| Compound | Space group | System | Theory | Calculated band gap [eV] | measured |
|---|---|---|---|---|---|
| monoclinic hafnium oxide | #14 | (010) surface, t<sub>film</sub> = 7.8 Å | PBE | 1.9 | bulk HfO2 (monoclinic, P21/c): band gap = 6.0 eV (approximate) |
| monoclinic ZrW<sub>2</sub>HfSi<sub>4</sub> | #6 | - | PBEsol | 0.0 | - |
| tetragonal ZnSnMg<sub>2</sub>O<sub>4</sub> | #107 | - | PBEsol | 1.6 | - |
| ZB indium arsenide | - | (110) surface, t<sub>film</sub> = 13.1 Å | r²SCAN | 0.8 | bulk InAs (cubic, F-43m): band gap = 0.36 eV (300 K) |
| monoclinic YLaBe<sub>2</sub>O<sub>5</sub> | #9 | - | LDA | 4.4 | - |
| orthorhombic Ga<sub>6</sub>NbTa | #67 | (110) surface, t<sub>film</sub> = 4.6 Å | PBE | 0.0 | - |
| monoclinic AlGa<sub>3</sub>N<sub>4</sub> | #6 | - | GW (G₀W₀@PBE) | 3.7 | Al0.25Ga0.75N (alloy): optical gap = 4.2 eV (film, nanostructure, 10 K, approximate absorption edge, waveguide layer in GaN quantum dot heterostructure, photoluminescence excitation) |
| tetragonal NbTaNa<sub>2</sub>O<sub>6</sub> | #83 | - | r2SCAN0 | 4.4 | - |
| trigonal Ag<sub>2</sub>BaS<sub>2</sub> | #164 | (11-20) surface, t<sub>film</sub> = 6.5 Å | PBE | 1.2 | - |
| cubic magnesium telluride | #216 | (110) surface, t<sub>film</sub> = 11.5 Å | HSE06@PBE | 3.2 | bulk MgTe (zincblende, F-43m): band gap = 3.4 eV (direct, low temperature) |
| orthorhombic PdCdO<sub>2</sub> | #53 | (110) surface, t<sub>film</sub> = 7.0 Å | PBE | 0.4 | - |
| trigonal Ge<sub>2</sub>SiC | #156 | (11-20) surface, t<sub>film</sub> = 7.1 Å | r²SCAN | 0.3 | - |
| trigonal AlInSbAs | #156 | - | r2SCAN+D3(BJ)-ATM | 0.4 | - |
| trigonal HfSiC<sub>2</sub> | #156 | (11-20) surface, t<sub>film</sub> = 6.6 Å | PBE | 1.2 | - |
| hexagonal CrCsF<sub>4</sub> | #189 | - | PBEsol | 0.7 | - |
| scheelite calcium tungstate | - | (001) surface, t<sub>film</sub> = 8.6 Å | HSE06@PBE | 5.8 | - |